Calculated properties

Formula & System & Theory & Remark & Result \\
\hline
Si(100)-(2×1), with one Br on each dimer atom & one impact of a neutral 5 eV H atom, incident along the normal, aimed at a point 0.1 Å from the highest Si atom, on a line that passes 0.77 Å from Br 2.1 Å above the top and 0.10 Å from Si at the top, slab at 0 K, depths below the host's highest atom, negative above it & r²SCAN molecular dynamics & one trajectory, not a mean & projectile depth at 143.3 fs 1.27 Å \\
Pt(111) without adsorbates & one impact of a neutral 14.3 eV Xe atom, θ$_{i}$ = 45° from the normal, impact parameters b$_{1}$ = 0.97 Å and b$_{2}$ = 1.34 Å (both top-layer Pt), T$_{s}$ = 0 K, depth = 0 at the topmost host atom, negative above & r²SCAN molecular dynamics & one trajectory, not a mean & projectile depth at 1.3 fs -4.26 Å; projectile depth at 16.5 fs -3.77 Å; projectile depth at 30.6 fs -3.30 Å; projectile depth at 44.7 fs -2.84 Å; projectile depth at 59 fs -2.39 Å; projectile depth at 73.8 fs -1.96 Å \\
bare W(100) & one impact of a neutral 8 eV He atom, incident along the normal, on a line that passes 0.55 Å from W at the top and 1.49 Å from W 1.5 Å below the top, slab at 0 K, depths below the host's highest atom, negative above it & r²SCAN molecular dynamics & one trajectory, not a mean & projectile depth at 0.7 fs -3.47 Å; projectile depth at 4 fs -2.82 Å; projectile depth at 7.3 fs -2.17 Å; projectile depth at 10.7 fs -1.52 Å; projectile depth at 14.4 fs -1.08 Å; projectile depth at 16.5 fs -1.17 Å \\
bare ($\bar{1}$11)-oriented monoclinic HfO$_{2}$ surface & one impact of a neutral 25 eV Ar atom, incident along the normal, aimed at a point 0.1 Å from the highest Hf atom, on a line that passes 1.69 Å from O at the top and 0.10 Å from Hf 0.9 Å below the top, slab at 0 K, depths below the host's highest atom, negative above it & r²SCAN molecular dynamics & one trajectory, not a mean & projectile depth at 1.2 fs -3.52 Å; projectile depth at 7.1 fs -2.87 Å; projectile depth at 13 fs -2.22 Å; projectile depth at 19 fs -1.57 Å; projectile depth at 25.2 fs -0.93 Å; projectile depth at 31.1 fs -0.60 Å \\
graphite(0001) & one impact of a neutral 5 eV Ar atom, incident at 60° from the normal, on a line that passes 1.62 Å from C at the top and 0.99 Å from C at the top, slab at 0 K, depths below the host's highest atom, negative above it & r²SCAN molecular dynamics & one trajectory, not a mean & projectile depth at 1.3 fs -3.44 Å; projectile depth at 15.6 fs -3.09 Å; projectile depth at 28.6 fs -2.78 Å; projectile depth at 41.6 fs -2.51 Å; projectile depth at 57.2 fs -2.30 Å; projectile depth at 72.8 fs -2.26 Å \\